HISS run on monoclinic HfO2 (P21/c, #14), nearest-neighbor Nb(Hf)–V(O) pair, 4-fold Hf-coordinated O site, mean distance 2.20 Å, total magnetic moment 1 μB for q = -2 and 2 μB for q = -3, metastable configuration for q = -3 (remark: the host also self-traps holes; such values missed their lab check) finished: vertical emission energy if radiative (hole capture at charge -3) = 5.65 eV